## In5AsSb4 (No. 8)
PBEsol+D3(BJ) results
remark: doubtful: it includes the strain energy of another functional's geometry
energy of formation: 0.00 eV/atom

## ScZnGaIn (No. 47)
hybrid DFT (HSE06) results
remark: doubtful: it includes the strain energy of another functional's geometry
energy of formation: -0.42 eV/atom

## Mg2AuInSe4 (No. 8)
hybrid DFT (HSE06) results
energy of formation: -0.89 eV/atom

## RuPtCuAl3 (I4/mmm)
optB86b-vdW results
remark: doubtful: it includes the strain energy of another functional's geometry
energy of formation: -0.66 eV/atom

## Ga4TeS3 (No. 156)
vdW-DF2 results
energy of formation: -0.60 eV/atom

## CaMg5Bi4 (No. 164)
PET-OMAD-S (machine-learned potential) results
energy of formation: -0.41 eV/atom

## Nb3S5Se (No. 156)
HSE06+D3(BJ) results
energy of formation: -1.21 eV/atom

## InGa3Sb4 (No. 115)
MS2 results
energy of formation: -0.10 eV/atom